Simulation summary

formula  system  theory  remark  result
Si(100)-(2×1), with one NH2 and one H on each dimer, and every NH2 on the same side of the row  those unreacted Si-H bonds that were held in place (2 per cell) around the step N-H* + MoO2Cl2 → N-MoO2Cl* + HCl, 1.2 nm² cell  finite-field PBEsol  not checked against measurements; the product may have lower forms; each bond is taken as a local mode  total integrated IR intensity of their stretching bands after the step (out-of-plane polarization) 19 km/mol
zinc-blende InAs  Al incorporated on the In sublattice, neutral charge state  r2SCAN + T-matrix  not checked against measurements; the host's gap nearly or wholly closes in this functional  lowest frequency of resonant phonon scattering, identified from phase shifts, sharp or broad 2.5 THz